* Bi2Sb4Se4Te5 in Cm, two-dimensional (2D) nanosheet, 1-layer-thick film: HSE06+D3(BJ) (remark: doubtful) electron affinity χ 4.42 eV
* caesium magnesium bromide (CsMgBr3) in P6_3/mmc, (10-10) slab, film 13.1 angstroms in thickness: HSE mean distance to the closest neighbouring atom 2.882 angstrom, slab thickness between the outermost nuclei 10.96 angstrom, minimum distance between any two atoms 2.643 angstrom
* Au6AgSn8 in R-3, In substituting for Sn (6-fold site), 1/16 substitution: r²SCAN length of lattice vector a 8.073 angstrom, c 19.07 angstrom, ⟨dNN⟩ (dopant site, 6-fold coordination) 2.985 angstrom, relative change in mean atomic volume -0.474 %
* CdCl2-type cobalt dichloride: mTASK maximum local spin moment 2.746 Bohr magnetons; vs experimental value: ordered moment 3.1 μB (rhombohedral, for Co, neutron diffraction)
* KLi6TaO6 in R-3m, neutral K monovacancy, 56-atom simulation cell, with respect to the elemental phases: GGA-PBEsol E_f 3.16 eV
* Ba2In3Bi2 in C2/m, (100) slab, film 11.5 angstroms in thickness: GGA-PBEsol γ_surf 0.46 J/m2
* Na6AsPS8 in Pm: GGA-PBEsol optical reflectance for 589 nm light 14.22 %, refractive index n (λ = 589 nm) 2.211, extinction coefficient at 589 nm 0.004, refractive index n (λ = 193 nm) 1.810, extinction coefficient at 193 nm 1.410
* RuIn3, (100) film, about 7 Å thick, with Pb for the outermost In: BEEF-vdW mean density of states in a window of roughly ±0.2 eV centred on EF 0.824 states/eV per atom
* BaPbI, neutral I monovacancy in a sheet, 24-atom simulation cell, with respect to the elemental phases: GGA-PBEsol (remark: doubtful) E_f 2.85 eV
* IrRhAl2 in Fm-3m, (110) slab, film 6.3 angstroms in thickness: PBEsol+DMFT largest persistent d-electron local moment in the paramagnet 0.073 Bohr magnetons, instantaneous d-shell moment (maximum over sites) 1.125 Bohr magnetons, quasiparticle mass enhancement 1.050
* NaLi2AsO4 in Pmn2_1, Pt substituting for Li, 25% Pt substitution: GGA-PBEsol (remark: doubtful) total magnetization of the cell 0.181 Bohr magnetons, maximum local spin moment 0.080 Bohr magnetons
* YRhGe in Pnma: r²SCAN length of lattice vector a 6.925 angstrom, b 4.293 angstrom, c 7.554 angstrom
* Li2SrAsH in Cmcm: DD-RSH-CAM calculated band gap 2.06 eV
* TaRhNiZn in I-4m2, (100) slab, film 3.9 angstroms in thickness: PET-OMat-S (machine-learned potential) γ_surf 1.98 J/m2
* Mg15Sb in P-6m2, Ag substituting for Mg (site 2 of 5), 1/45 substitution: LAK mean density of states in a window of roughly ±0.4 eV centred on EF 0.348 states/eV per atom
* WC-type niobium(III) nitride in P-6m2, Ge substituting for Nb, 1/18 substitution: rev-vdW-DF2 mean density of states in a window of roughly ±0.4 eV centred on EF 0.248 states/eV per atom